Relaxed structures from a DFT study of an ordered monolayer of the silanetriol C6H8O3Si (O-H* + R-Si(OH)3 → O-Si(OH)2R* + H2O, R = phenyl) on 4H-SiC(0001), with one OH on each top Si atom

They can include metastable forms, forms that only their symmetry keeps from distorting, and reference structures, such as a clean host or a free molecule. Many lattices were held, and may come from another functional. Learned potentials proposed many of the starting structures, and made any amorphous part.

A slab (32 C, 22 H, 9 O and 22 Si atoms), relaxed in rev-vdW-DF2 with the first 15 atoms held:
85
Lattice="-5.3259 -6.1498 0 2.663 -4.6124 0 0 0 36" pbc="T T F"
H -2.663 -7.687 1
H 0 -6.149 1
H -2.663 -4.612 1
H 0 -3.075 1
H 0 0 1
C -2.663 -7.687 2.098
C 0 -6.15 2.098
C -2.663 -4.612 2.098
C 0 -3.075 2.098
C 0 0 2.098
Si -1.775 -9.225 2.729
Si -1.775 -6.15 2.729
Si 0.888 -4.612 2.729
Si -1.775 -3.075 2.729
Si 0.888 -1.538 2.729
C -1.776 -9.226 4.625
C -1.774 -6.152 4.624
C 0.889 -4.611 4.624
C -1.773 -3.075 4.627
C 0.883 -1.535 4.625
Si -2.669 -7.69 5.253
Si 0.003 -6.147 5.258
Si -2.661 -4.615 5.256
Si 2.66 -4.61 5.268
Si 0.004 -3.075 5.262
C -2.675 -7.69 7.137
C 0.004 -6.146 7.148
C -2.662 -4.614 7.145
C 2.657 -4.61 7.169
C 0.009 -3.077 7.154
Si -3.551 -9.215 7.823
Si -0.902 -7.684 7.755
Si -3.55 -6.155 7.785
Si -0.884 -4.605 7.792
Si -0.881 -1.553 7.798
C -0.912 -7.675 9.622
C -3.555 -6.153 9.683
C -0.893 -4.604 9.701
C -0.877 -1.568 9.697
C -3.545 -9.205 9.755
Si -0.004 -6.16 10.242
Si -2.698 -4.592 10.23
Si -0.01 -0.019 10.289
Si -2.645 -7.646 10.361
Si 0.01 -3.101 10.414
O -0.032 -6.334 11.87
O -2.902 -4.448 11.883
O -0.095 -0.168 11.923
O -2.537 -7.443 12.022
H -2.992 -3.477 12.102
O 0.087 -3.223 12.067
H -2.531 -10.154 12.546
H -0.531 -5.697 12.563
H 0.47 -1.099 12.981
H -1.955 -4.848 13.052
H 0.793 -6.595 13.164
Si -2.785 -7.746 13.634
O -1.097 -4.959 13.573
O -2.263 -9.32 13.739
Si -0.35 -3.437 13.698
O -4.417 -7.641 13.81
O -1.563 -2.394 14.011
H -2.569 -9.775 14.561
H 2.016 -5.193 15.069
C -2.116 -7.033 15.231
H -3.013 -3.669 15.333
C 0.47 -3.703 15.394
H -3.826 -5.765 15.558
C 1.535 -4.524 15.787
C -0.999 -7.594 15.87
C -2.93 -6.187 15.997
H -1.046 -2.379 16.166
C -0.195 -3.004 16.418
C 1.971 -4.565 17.116
C -0.704 -7.292 17.2
C -2.649 -5.894 17.329
H 0.168 -0.57 17.369
H -2.496 -3.136 17.671
C 0.202 -3.089 17.753
C -1.522 -6.439 17.937
H -3.326 -5.247 17.889
C 1.312 -3.848 18.109
H -0.356 -2.534 18.514
H -1.287 -6.213 18.981
H 1.656 -3.889 19.146

A slab (32 C, 22 H, 9 O and 22 Si atoms), relaxed in rev-vdW-DF2 with the first 15 atoms held:
85
Lattice="-5.3259 -6.1498 0 2.663 -4.6124 0 0 0 36" pbc="T T F"
H -2.663 -7.687 1
H 0 -6.149 1
H -2.663 -4.612 1
H 0 -3.075 1
H 0 0 1
C -2.663 -7.687 2.098
C 0 -6.15 2.098
C -2.663 -4.612 2.098
C 0 -3.075 2.098
C 0 0 2.098
Si -1.775 -9.225 2.729
Si -1.775 -6.15 2.729
Si 0.888 -4.612 2.729
Si -1.775 -3.075 2.729
Si 0.888 -1.538 2.729
C -1.776 -9.228 4.624
C -1.774 -6.151 4.627
C 0.885 -4.609 4.625
C -1.773 -3.076 4.622
C 0.887 -1.537 4.625
Si -2.663 -7.691 5.259
Si 0.005 -6.152 5.255
Si -2.663 -4.612 5.257
Si 2.658 -4.615 5.26
Si 0 -3.069 5.266
C -2.664 -7.694 7.15
C 0.01 -6.154 7.141
C -2.662 -4.61 7.146
C 2.655 -4.617 7.15
C -0.001 -3.066 7.164
Si -0.887 -7.674 7.787
Si -3.558 -6.153 7.769
Si -0.876 -4.624 7.772
Si 1.776 -3.084 7.802
Si -0.894 -1.529 7.825
C -3.558 -6.153 9.649
C -0.872 -4.635 9.645
C -0.893 -7.672 9.689
C 1.771 -3.092 9.712
C -0.896 -1.518 9.763
Si -2.659 -4.619 10.195
Si -2.68 -7.689 10.278
Si -0.024 -3.093 10.286
Si -5.286 -6.137 10.372
Si -0.021 -6.15 10.409
O -2.499 -4.661 11.837
O -2.788 -7.793 11.915
O -0.226 -3.307 11.914
O -5.035 -6.099 12.014
H -1.583 -4.298 12.044
O -0.094 -6.135 12.081
H -2.629 -7.008 12.534
H -0.302 -2.558 12.568
H -3.54 -8.768 13.002
H -2.912 -3.965 13.113
Si -2.713 -10.666 13.631
Si -0.422 -6.466 13.703
O -0.672 -1.469 13.746
O -2.087 -6.328 13.802
O 1.657 -3.211 13.799
O -2.756 -3.435 13.954
H -2.441 -5.574 14.315
H -0.549 -1.828 14.649
H -0.454 -3.627 15.001
C -4.437 -5.998 15.278
C -0.055 -5.69 15.395
H -1.952 -8.467 15.481
H -4.106 -8.135 15.471
C -0.187 -4.35 15.768
C -1.684 -9.396 15.98
C -4.1 -7.17 15.982
H -2.352 -3.057 16.18
C 0.232 -6.611 16.42
C 0.009 -3.939 17.086
C -3.705 -7.131 17.319
C -3.926 -4.743 17.311
H -0.088 -2.885 17.338
C 0.403 -6.209 17.746
H -1.201 -8.394 17.823
H -3.463 -8.063 17.832
C -3.603 -5.915 17.988
C 0.31 -4.862 18.084
H 0.62 -6.959 18.512
H -3.278 -5.881 19.032
H 0.465 -4.531 19.114

A slab (32 C, 22 H, 9 O and 22 Si atoms), relaxed in rev-vdW-DF2 with the first 15 atoms held:
85
Lattice="-5.3259 -6.1498 0 2.663 -4.6124 0 0 0 36" pbc="T T F"
H -2.663 -7.687 1
H 0 -6.149 1
H -2.663 -4.612 1
H 0 -3.075 1
H 0 0 1
C -2.663 -7.687 2.098
C 0 -6.15 2.098
C -2.663 -4.612 2.098
C 0 -3.075 2.098
C 0 0 2.098
Si -1.775 -9.225 2.729
Si -1.775 -6.15 2.729
Si 0.888 -4.612 2.729
Si -1.775 -3.075 2.729
Si 0.888 -1.538 2.729
C -1.777 -9.225 4.622
C -4.438 -7.684 4.624
C -1.776 -6.15 4.626
C 0.888 -4.614 4.625
C -1.774 -3.077 4.623
Si -2.663 -7.69 5.259
Si 0.001 -6.154 5.26
Si -2.666 -4.611 5.259
Si 2.662 -4.61 5.264
Si 0.004 -3.074 5.256
C -2.664 -7.692 7.146
C -2.669 -4.61 7.149
C 0.006 -3.072 7.143
C -2.663 -10.757 7.16
C 0.001 -6.156 7.151
Si -3.552 -9.216 7.809
Si -0.901 -7.687 7.803
Si -3.542 -6.16 7.79
Si -0.887 -4.609 7.765
Si -0.881 -1.54 7.788
C -0.887 -4.61 9.638
C -0.904 -7.684 9.719
C -3.535 -6.163 9.677
C 1.766 -3.061 9.73
C -0.871 -1.538 9.689
Si -5.301 -6.136 10.284
Si 0.012 -6.134 10.262
Si -2.647 -4.618 10.271
Si -0.023 -3.099 10.31
Si -2.673 -7.677 10.407
O -5.06 -6.084 11.912
O 0.174 -6.046 11.898
O -2.496 -4.662 11.907
O -0.101 -3.261 11.959
O -2.718 -7.675 12.083
H -3.301 -4.954 12.398
H -0.611 -6.037 12.536
H 2.277 -4.138 12.52
H 1.286 -5.954 12.949
Si -0.132 -2.99 13.552
Si -2.387 -7.715 13.716
O -1.375 -6.366 13.809
O 1.549 -3.141 13.806
O -0.817 -1.54 13.778
O -1.32 -8.975 13.994
H -3.078 -4.051 14.179
H -1.492 -5.753 14.557
H 1.741 -3.489 14.704
H -4.834 -6.156 15.078
C -0.673 -3.866 15.161
H 0.245 -7.219 15.389
H 1.023 -5.207 15.365
C -3.162 -7.419 15.469
C -4.281 -6.672 15.853
C 0.179 -4.735 15.875
C -1.763 -3.331 15.875
H -1.612 -8.697 16.267
C -2.469 -8.073 16.508
C -4.686 -6.58 17.186
C -0.046 -5.046 17.216
C -1.998 -3.658 17.213
H 2.432 -4.44 17.438
H -0.186 -7.829 17.73
H 0.65 -5.71 17.731
C -2.86 -7.979 17.847
C -1.139 -4.515 17.893
C -3.98 -7.231 18.196
H -2.289 -8.513 18.613
H -1.317 -4.759 18.943
H -4.305 -7.158 19.237

A slab (20 C, 10 H, 5 O and 20 Si atoms), relaxed in rev-vdW-DF2 with the first 15 atoms held:
55
Lattice="-5.3259 -6.1498 0 2.663 -4.6124 0 0 0 36" pbc="T T F"
H -2.663 -7.687 1
H 0 -6.149 1
H -2.663 -4.612 1
H 0 -3.075 1
H 0 0 1
C -2.663 -7.687 2.098
C 0 -6.15 2.098
C -2.663 -4.612 2.098
C 0 -3.075 2.098
C 0 0 2.098
Si -1.775 -9.225 2.729
Si -1.775 -6.15 2.729
Si 0.888 -4.612 2.729
Si -1.775 -3.075 2.729
Si 0.888 -1.538 2.729
C -1.775 -9.225 4.625
C -1.776 -6.15 4.625
C 0.888 -4.612 4.625
C -1.776 -3.075 4.625
C 0.887 -1.538 4.625
Si -2.664 -7.688 5.259
Si 0 -6.15 5.26
Si -2.663 -4.612 5.259
Si -0.001 -3.075 5.259
Si 0 0 5.259
C -2.665 -7.688 7.15
C -0.001 -6.15 7.151
C -5.325 -6.149 7.151
C -2.663 -4.611 7.15
C -0.002 -3.074 7.151
Si -0.89 -7.688 7.79
Si -3.549 -6.149 7.79
Si -0.887 -4.612 7.792
Si 1.772 -3.076 7.791
Si -0.888 -1.536 7.791
C -0.894 -7.682 9.69
C -3.551 -6.143 9.689
C -0.89 -4.606 9.694
C 1.768 -3.071 9.69
C -0.892 -1.529 9.691
Si -2.666 -10.752 10.306
Si -2.671 -7.68 10.306
Si -0.006 -6.141 10.301
Si -2.669 -4.603 10.31
Si -0.007 -3.063 10.314
O -2.645 -7.716 11.976
O -5.303 -6.185 11.975
O 0.038 -6.214 11.974
O -2.669 -4.605 11.978
O -0.008 -3.039 11.979
H -2.701 -9.911 12.394
H -3.396 -7.232 12.386
H -0.493 -5.532 12.435
H -2.875 -3.73 12.372
H -0.61 -2.369 12.368

A slab (36 C, 24 H, 10 O and 26 Si atoms), relaxed in rev-vdW-DF2 with the first 18 atoms held:
96
Lattice="-7.9889 -4.6124 0 2.663 -4.6124 0 0 0 36" pbc="T T F"
H -5.326 -6.15 1
H -2.663 -4.612 1
H -5.326 -3.075 1
H 0 -3.075 1
H -2.663 -1.537 1
H 0 0 1
C -5.326 -6.15 2.098
C -2.663 -4.612 2.098
C -5.326 -3.075 2.098
C 0 -3.075 2.098
C -2.663 -1.538 2.098
C 0 0 2.098
Si -4.438 -7.687 2.729
Si -1.775 -6.15 2.729
Si -4.438 -4.612 2.729
Si 0.888 -4.612 2.729
Si -1.775 -3.075 2.729
Si 0.888 -1.538 2.729
C -4.436 -7.687 4.624
C -1.775 -6.149 4.627
C -4.44 -4.611 4.625
C 0.885 -4.613 4.625
C -1.775 -3.075 4.623
C 0.888 -1.538 4.622
Si -2.662 -7.686 5.264
Si -5.326 -6.15 5.257
Si -2.665 -4.611 5.258
Si -0.002 -3.074 5.261
Si -2.662 -1.541 5.262
Si -0.001 0 5.252
C -5.327 -6.151 7.148
C -2.667 -4.61 7.146
C 2.662 -4.612 7.136
C -2.662 -7.684 7.162
C -0.003 -3.074 7.154
C -2.66 -1.543 7.154
Si -3.552 -6.14 7.794
Si -6.223 -4.616 7.779
Si -0.893 -4.62 7.782
Si -3.545 -3.078 7.807
Si 1.777 -3.081 7.784
Si -0.883 -1.527 7.796
C -3.553 -6.137 9.7
C -6.227 -4.62 9.671
C -0.895 -4.631 9.66
C -3.543 -3.084 9.729
C 1.775 -3.083 9.682
C -0.878 -1.521 9.705
Si -5.321 -9.209 10.341
Si -5.335 -6.155 10.283
Si 0.007 -6.145 10.322
Si -5.334 -3.081 10.261
Si -0.018 -3.097 10.267
Si -2.635 -4.621 10.366
O -0.085 -3.292 11.877
O -5.455 -3.149 11.923
O -5.135 -9.092 12.031
O -5.296 -6.185 11.95
O -2.526 -4.658 12.004
O -2.547 -1.479 11.959
H -3.64 -8.206 12.175
H -6.117 -6.321 12.479
H 0.063 -2.583 12.557
H -2.983 -2.114 12.605
H -4.513 -3.019 13.139
H -4.181 -6.174 13.244
H 0.398 -4.805 13.191
Si -2.858 -4.478 13.619
O -3.684 -3.04 13.71
O 0.532 -1.682 13.713
Si -0.118 -0.134 13.656
O -3.662 -5.844 14.022
O 0.967 -4.596 13.98
H 0.364 -2.261 14.49
H -5.388 -4.982 14.849
H -1.814 -2.076 15.028
C -4.597 -8.514 15.082
C -1.707 -4.243 15.075
H -1.579 -6.348 15.54
C -5.97 -4.301 15.47
C -1.453 -2.951 15.573
H -6.351 -7.424 15.752
C -1.358 -5.337 15.882
C -5.323 -7.704 15.973
C -5.407 -3.872 16.672
C -0.805 -2.757 16.796
H -4.393 -4.191 16.931
C -0.746 -5.146 17.124
H -0.609 -1.739 17.149
C -4.774 -7.285 17.183
C -3.476 -7.664 17.531
C -0.447 -3.861 17.576
H -0.496 -6.015 17.738
H -5.365 -6.654 17.852
H -3.039 -7.324 18.474
H 0.051 -3.717 18.539

A slab (36 C, 24 H, 10 O and 26 Si atoms), relaxed in rev-vdW-DF2 with the first 18 atoms held:
96
Lattice="-5.3259 6.1498 0 -5.3259 -3.0749 0 0 0 36" pbc="T T F"
H -2.663 -1.537 1
H -5.326 0 1
H 0 0 1
H -7.989 1.538 1
H -2.663 1.538 1
H -5.326 3.075 1
C -2.663 -1.538 2.098
C -5.326 0 2.098
C 0 0 2.098
C -7.989 1.537 2.098
C -2.663 1.537 2.098
C -5.326 3.075 2.098
Si -4.438 -1.538 2.729
Si -7.101 0 2.729
Si -1.775 0 2.729
Si -4.438 1.537 2.729
Si -7.101 3.075 2.729
Si -4.438 4.612 2.729
C -4.439 -1.534 4.622
C -7.102 -0.002 4.628
C -1.774 0.001 4.621
C -4.437 1.534 4.625
C -7.102 3.075 4.624
C -4.437 4.61 4.631
Si -5.324 -3.07 5.254
Si -2.665 -1.534 5.251
Si -5.329 0.001 5.263
Si -7.984 1.537 5.264
Si -2.662 1.533 5.265
Si -5.327 3.067 5.258
C -5.322 -3.067 7.14
C -2.663 -1.53 7.135
C -5.329 3.061 7.148
C -5.331 0.001 7.157
C -7.98 1.536 7.162
C -2.664 1.53 7.162
Si -6.211 -1.531 7.802
Si -3.566 -0.007 7.803
Si -6.207 1.526 7.83
Si -8.869 3.084 7.772
Si -3.555 3.073 7.784
Si -6.208 4.611 7.752
C -6.194 4.612 9.618
C -6.214 -1.532 9.715
C -3.576 -0.013 9.707
C -8.859 3.097 9.662
C -3.558 3.076 9.672
C -6.203 1.521 9.783
Si -10.636 3.066 10.234
Si -8.006 1.544 10.281
Si -2.681 1.532 10.277
Si -5.325 3.103 10.317
Si -7.941 4.628 10.279
Si -5.323 -0.029 10.456
O -2.664 1.48 11.907
O -8.165 1.6 11.945
O -10.535 2.957 11.903
O -7.621 4.677 11.889
O -5.277 3.24 11.95
O -5.315 -0.066 12.15
H -9.024 2.056 12.171
H -6.036 5.602 12.252
H -2.984 -1.533 12.633
H -3.263 1.962 12.565
H -1.749 1.118 13.124
H -7.211 1.895 13.104
Si -5.407 3.125 13.578
Si -5.322 -0.737 13.69
O -3.872 -1.567 13.802
O -3.917 2.438 13.836
O -6.718 2.235 13.917
O -1.237 1.318 13.96
H -9.303 3.704 14.233
H -3.692 2.052 14.705
H -8.579 1.77 14.815
C -5.399 4.473 14.881
C -5.277 0.19 15.341
C -9.514 1.944 15.351
H -7.485 4.233 15.352
H -3.116 0.383 15.459
H -7.405 0.024 15.647
C -6.539 4.658 15.677
C -4.071 0.548 15.971
C -6.456 0.324 16.091
C -9.458 2.672 16.545
H -8.502 3.079 16.883
C -6.48 5.352 16.887
C -4.056 1.106 17.256
C -5.281 5.915 17.319
C -6.446 0.841 17.386
H -2.056 -0.701 17.495
H -3.104 1.414 17.698
H -7.387 0.932 17.937
C -5.246 1.258 17.967
H -5.236 -2.752 18.259
H -5.238 1.693 18.97

A slab (36 C, 24 H, 10 O and 26 Si atoms), relaxed in rev-vdW-DF2 with the first 18 atoms held:
96
Lattice="-7.9889 -4.6124 0 2.663 -4.6124 0 0 0 36" pbc="T T F"
H -5.326 -6.15 1
H -2.663 -4.612 1
H -5.326 -3.075 1
H 0 -3.075 1
H -2.663 -1.537 1
H 0 0 1
C -5.326 -6.15 2.098
C -2.663 -4.612 2.098
C -5.326 -3.075 2.098
C 0 -3.075 2.098
C -2.663 -1.538 2.098
C 0 0 2.098
Si -4.438 -7.687 2.729
Si -1.775 -6.15 2.729
Si -4.438 -4.612 2.729
Si 0.888 -4.612 2.729
Si -1.775 -3.075 2.729
Si 0.888 -1.538 2.729
C -4.436 -7.689 4.625
C -1.777 -6.147 4.629
C -4.436 -4.61 4.623
C 0.886 -4.615 4.626
C -1.776 -3.074 4.626
C 0.886 -1.539 4.622
Si -5.326 -6.149 5.249
Si -2.663 -4.608 5.267
Si -5.322 -3.075 5.263
Si -0.001 -3.077 5.26
Si -2.666 -1.54 5.264
Si -0.001 -0.002 5.257
C -5.325 -6.145 7.13
C -0.004 -0.003 7.147
C -2.663 -4.607 7.165
C -5.321 -3.076 7.159
C 0.001 -3.078 7.151
C -2.667 -1.542 7.158
Si -6.206 -7.676 7.777
Si -3.559 -6.151 7.78
Si -6.215 -4.618 7.78
Si -0.882 -4.617 7.802
Si -3.549 -3.071 7.823
Si -0.894 -1.545 7.791
C -6.194 -7.663 9.664
C -3.564 -6.155 9.663
C -6.222 -4.62 9.676
C -0.88 -4.618 9.705
C -0.894 -1.55 9.687
C -3.552 -3.071 9.768
Si -2.698 -7.696 10.294
Si -5.323 -6.122 10.345
Si -2.663 -4.642 10.29
Si 2.651 -4.611 10.253
Si 0.03 -3.076 10.287
Si 0.021 -6.135 10.389
O 2.612 -4.551 11.911
O 0.306 -3.132 11.904
O -2.775 -7.626 11.962
O 0.113 -6.06 12.039
O -5.247 -5.939 11.984
O -2.688 -4.814 11.957
H -2.741 -5.768 12.221
H 1.807 -4.05 12.222
H -3.629 -7.813 12.458
H -0.412 -3.145 12.624
H -2.009 -4.014 13.108
H 0.448 -0.954 13.148
H -4.531 -2.768 13.351
Si -5.45 -6.066 13.632
O -1.561 -3.291 13.647
Si -2.505 -1.923 13.641
O -4.658 -7.512 13.84
O -7.056 -6.01 13.896
O -1.382 -6.884 14.055
H 0.598 -3.474 14.442
H -4.305 -7.713 14.73
H -2.69 -5.596 14.897
C 0.826 -5.535 15.067
C -4.788 -5.05 15.07
C 0.881 -4.149 15.241
C -3.455 -5.119 15.51
H -6.802 -4.576 15.72
C -5.737 -4.502 15.959
H -1.479 -2.816 16.056
C -1.478 -1.733 16.164
C 1.284 -3.586 16.456
H 1.324 -2.498 16.553
C -3.081 -4.635 16.764
H -2.04 -4.739 17.086
C -5.358 -3.973 17.194
C -1.105 -1.178 17.388
C 1.608 -4.403 17.539
C -4.024 -4.034 17.599
H -6.118 -3.54 17.85
H -0.836 -1.838 18.218
H 1.906 -3.96 18.494
H -3.724 -3.633 18.571

A slab (24 C, 12 H, 6 O and 24 Si atoms), relaxed in rev-vdW-DF2 with the first 18 atoms held:
66
Lattice="-7.9889 -4.6124 0 2.663 -4.6124 0 0 0 36" pbc="T T F"
H -5.326 -6.15 1
H -2.663 -4.612 1
H -5.326 -3.075 1
H 0 -3.075 1
H -2.663 -1.537 1
H 0 0 1
C -5.326 -6.15 2.098
C -2.663 -4.612 2.098
C -5.326 -3.075 2.098
C 0 -3.075 2.098
C -2.663 -1.538 2.098
C 0 0 2.098
Si -4.438 -7.687 2.729
Si -1.775 -6.15 2.729
Si -4.438 -4.612 2.729
Si 0.888 -4.612 2.729
Si -1.775 -3.075 2.729
Si 0.888 -1.538 2.729
C -4.438 -7.687 4.625
C -1.775 -6.15 4.625
C -4.438 -4.612 4.625
C 0.887 -4.612 4.625
C -1.775 -3.075 4.625
C 0.888 -1.537 4.625
Si -5.326 -6.15 5.26
Si -2.663 -4.612 5.26
Si -5.325 -3.075 5.26
Si 0 -3.075 5.26
Si -2.663 -1.537 5.26
Si 0 0 5.259
C -5.325 -6.15 7.151
C -2.662 -4.612 7.151
C -5.325 -3.075 7.151
C 0 -3.075 7.151
C -2.663 -1.537 7.152
C 0 0 7.151
Si -3.55 -6.15 7.791
Si -6.213 -4.612 7.791
Si -0.887 -4.612 7.792
Si -3.55 -3.075 7.793
Si 1.776 -3.075 7.791
Si -0.887 -1.537 7.792
C -6.205 -7.687 9.692
C -3.543 -6.151 9.689
C -6.205 -4.613 9.691
C -0.879 -4.612 9.693
C -3.543 -3.076 9.694
C -0.879 -1.537 9.693
Si -5.31 -6.149 10.304
Si -7.973 -4.611 10.305
Si -2.647 -4.615 10.308
Si -5.311 -3.075 10.308
Si 0.016 -3.074 10.307
Si -2.647 -1.538 10.308
O -5.184 -6.143 11.971
O -7.852 -4.603 11.971
O -2.528 -4.629 11.972
O -5.202 -3.075 11.972
O 0.136 -3.069 11.972
O -2.521 -1.544 11.972
H -3.413 -7.707 12.417
H -0.726 -6.157 12.429
H -6.053 -6.127 12.426
H -3.396 -4.704 12.423
H 1.929 -4.575 12.424
H -0.733 -3.034 12.426

A slab (40 C, 26 H, 11 O and 30 Si atoms), relaxed in rev-vdW-DF2 with the first 21 atoms held:
107
Lattice="-7.9889 -7.6873 0 2.663 -4.6124 0 0 0 36" pbc="T T F"
H -5.326 -9.224 1
H -2.663 -7.687 1
H -5.326 -6.15 1
H 0 -6.149 1
H -2.663 -4.612 1
H 0 -3.075 1
H 0 0 1
C -5.326 -9.225 2.098
C -2.663 -7.687 2.098
C -5.326 -6.15 2.098
C 0 -6.15 2.098
C -2.663 -4.612 2.098
C 0 -3.075 2.098
C 0 0 2.098
Si -4.438 -10.762 2.729
Si -4.438 -7.687 2.729
Si -1.775 -6.15 2.729
Si -4.438 -4.612 2.729
Si 0.888 -4.612 2.729
Si -1.775 -3.075 2.729
Si 0.888 -1.538 2.729
C -4.439 -10.76 4.627
C -4.441 -7.687 4.625
C -1.776 -6.152 4.622
C -4.438 -4.613 4.626
C 0.891 -4.613 4.621
C -1.776 -3.076 4.624
C 0.888 -1.538 4.627
Si -5.326 -9.223 5.266
Si -7.986 -7.686 5.262
Si -2.666 -7.689 5.258
Si -5.328 -6.149 5.263
Si 0 -6.147 5.253
Si -2.661 -4.616 5.258
Si 0.001 -3.08 5.256
C -2.667 -7.689 7.147
C 0.001 -6.144 7.139
C -2.661 -4.619 7.149
C 0.001 -3.083 7.143
C -5.326 -9.222 7.162
C -7.985 -7.686 7.156
C -5.329 -6.149 7.156
Si -3.549 -9.226 7.804
Si -6.21 -7.683 7.809
Si -0.883 -7.684 7.763
Si -3.557 -6.154 7.793
Si -0.888 -4.613 7.801
Si 1.77 -3.074 7.793
Si -0.885 -1.547 7.772
C -0.878 -7.678 9.635
C -0.884 -1.556 9.649
C -3.547 -9.22 9.713
C -6.208 -7.68 9.73
C -3.562 -6.153 9.696
C -0.892 -4.613 9.729
C 1.767 -3.077 9.69
Si -5.328 -9.237 10.322
Si -2.634 -7.673 10.284
Si 0.017 -6.16 10.288
Si -2.686 -4.603 10.279
Si -0.015 -0.018 10.267
Si -5.326 -6.138 10.363
Si -0.003 -3.064 10.351
O -2.315 -7.656 11.902
O 0.257 -6.168 11.929
O 2.536 -4.713 11.924
O -2.854 -4.53 11.94
O -5.327 -9.241 11.989
O -5.318 -6.095 12.019
O 0.021 -2.969 11.999
H 1.77 -5.32 12.144
H -3.643 -3.938 12.165
H -5.563 -10.088 12.426
H -0.36 -5.737 12.602
H -2.959 -7.435 12.661
H -1.834 -4.634 13.049
H -6.62 -8.157 13.192
Si -5.276 -6.477 13.612
Si -0.09 -3.337 13.617
O -1.019 -4.71 13.657
O -3.743 -7.087 13.859
H 2.133 -4.102 13.86
O -6.442 -7.568 13.963
O 1.434 -3.5 14.188
H -0.223 -7.158 14.407
H -3.68 -7.816 14.517
C -0.805 -2.16 14.881
C -2.784 -9.837 14.984
H -4.947 -9.984 15.113
C 0.475 -6.665 15.089
H -3.306 -4.951 15.221
C -4.041 -9.584 15.574
C -4.296 -4.742 15.637
H -6.868 -9.316 15.708
C 0.043 -1.538 15.822
C -0.044 -5.926 16.155
H -1.127 -5.833 16.265
C -4.142 -8.844 16.756
C -1.735 -8.64 16.833
C -0.469 -0.803 16.888
C 0.812 -5.292 17.052
H -5.127 -8.64 17.185
H -3.492 -3.668 17.324
C -2.988 -8.374 17.388
H -7.776 -7.999 17.587
H 0.403 -4.696 17.872
H -3.067 -7.8 18.315

A slab (40 C, 26 H, 11 O and 30 Si atoms), relaxed in rev-vdW-DF2 with the first 21 atoms held:
107
Lattice="-7.9889 -7.6873 0 2.663 -4.6124 0 0 0 36" pbc="T T F"
H -5.326 -9.224 1
H -2.663 -7.687 1
H -5.326 -6.15 1
H 0 -6.149 1
H -2.663 -4.612 1
H 0 -3.075 1
H 0 0 1
C -5.326 -9.225 2.098
C -2.663 -7.687 2.098
C -5.326 -6.15 2.098
C 0 -6.15 2.098
C -2.663 -4.612 2.098
C 0 -3.075 2.098
C 0 0 2.098
Si -4.438 -10.762 2.729
Si -4.438 -7.687 2.729
Si -1.775 -6.15 2.729
Si -4.438 -4.612 2.729
Si 0.888 -4.612 2.729
Si -1.775 -3.075 2.729
Si 0.888 -1.538 2.729
C -4.442 -10.761 4.627
C -7.1 -9.223 4.629
C -4.441 -7.687 4.626
C -1.773 -6.154 4.623
C -4.438 -4.615 4.622
C 0.89 -4.611 4.625
C -1.772 -3.075 4.622
Si -2.66 -4.615 5.25
Si -5.325 -9.224 5.269
Si -2.665 -7.692 5.254
Si -5.332 -6.149 5.259
Si 0.005 -6.149 5.255
Si 2.662 -4.612 5.268
Si 0.002 -3.074 5.26
C -2.665 -7.694 7.141
C -5.335 -6.148 7.149
C 0.008 -6.149 7.144
C -2.66 -4.617 7.134
C 0.004 -3.075 7.15
C -5.324 -9.222 7.169
C -0.001 0 7.165
Si -3.547 -9.225 7.812
Si -6.213 -7.683 7.806
Si -0.885 -7.688 7.761
Si -3.558 -6.154 7.764
Si -0.884 -4.613 7.78
Si 1.773 -3.073 7.806
Si -0.882 -1.545 7.801
C -0.884 -7.687 9.643
C -3.565 -6.156 9.64
C -3.543 -9.22 9.742
C -6.217 -7.678 9.71
C -0.89 -4.62 9.678
C 1.769 -3.072 9.709
C -0.879 -1.556 9.713
Si -2.684 -4.617 10.229
Si -5.33 -9.216 10.334
Si -2.648 -7.656 10.282
Si -5.312 -6.156 10.345
Si 0.003 -6.161 10.288
Si 2.651 -4.614 10.309
Si -0.002 -3.109 10.351
O -2.539 -7.341 11.913
O 0.025 -6.21 11.947
O -2.831 -4.692 11.891
O -5.216 -9.184 11.989
O -5.217 -6.181 11.996
O 2.59 -4.549 11.956
O 0.046 -3.209 11.999
H -2.825 -5.652 12.171
H -0.783 -6.653 12.293
H -6.023 -9.178 12.542
H -0.12 -0.721 12.57
H -2.579 -8.049 12.65
H -2.336 -3.842 13.113
H -4.876 -11.245 13.18
Si -5.488 -5.947 13.589
Si -0.265 -3.212 13.616
O -2.538 -8.931 13.83
O -1.831 -3.527 13.92
O 0.265 -1.646 13.905
O -4.332 -11.015 13.985
H -3.067 -8.523 14.549
H -0.673 -5.996 14.565
H 0.038 -1.176 14.732
C -4.441 -6.726 14.932
C 0.589 -4.269 14.912
H -5.679 -8.493 15.052
H -3.055 -5.065 15.143
C 0.1 -5.556 15.196
C -4.862 -7.938 15.517
H -6.035 -10.431 15.6
C -3.398 -6.018 15.558
C 1.562 -3.742 15.78
C 0.595 -6.306 16.265
H -2.443 -2.705 16.43
C -4.245 -8.442 16.665
C -2.795 -6.51 16.72
C 2.071 -4.486 16.847
H -4.57 -9.397 17.086
C -1.071 -1.166 17.089
H -1.989 -5.943 17.189
C -3.209 -7.724 17.271
H -5.136 -11.752 17.484
H -0.662 -1.762 17.909
H -2.726 -8.115 18.17
